Computed values

At the BLYP level, Pt₂SiY in Pnma (remark: doubtful: it includes the strain energy of another functional's geometry) shows an E_f of -1.09 eV atom⁻¹.
At the PBEsol+U level, a (010)-oriented surface of Cr₂O₃ in Immm (5.8 Å thin film) (remark: not the ground state) shows a maximum spin magnetic moment on a single atom of 2.951 μ_B.
According to HSE06, a (100)-oriented surface of MgRhZr in Pnma (11.1 Å thin film) has a computed energy gap of 0.00 eV.
According to r2SCAN, a neutral S vacancy (next to 1 Cu and 3 Mn) in CuMn₅S₈ in F4̄3m (28 atoms per supercell) has a density of electronic states g(E) within roughly 0.4 eV on either side of the Fermi level of 0.502 states/eV per atom, a spin polarisation near the Fermi level of 32.57 %, a net spin magnetic moment per cell of 20.35 μ_B and a maximum spin magnetic moment on a single atom of 3.674 μ_B.